DFT results

Task: estimate the rev-vdW-DF2 result for the reaction Cu(Cp)* + H* → Cu* + CpH* on Al/Cu-terminated θ-CuAl2(101) (remark: the saddle is only one stage's, and another may be higher; DFT didn't follow the whole path).
Answer: copper-carbon distance in the activated complex (bond being broken) 2.25 Å, dTS(C-H), forming bond 1.49 Å, transition-state imaginary-mode wavenumber with immobile slab atoms, sign dropped 748 cm-1, Bader charge on the adsorbate in the transition state (net) -1.07 e and change in forward activation energy on including zero-point energy -0.06 eV